Computed values

Compound  Case  Functional  Remark  Distance from Ir to its nearest atom [Å]
extra Ir atom in PSG with P:Si = 1:8  charge +1 e, most stable site in each amorphous cell, cell-averaged  r²SCAN  this method missed its lab check; the glass is a bond-switching model  1.96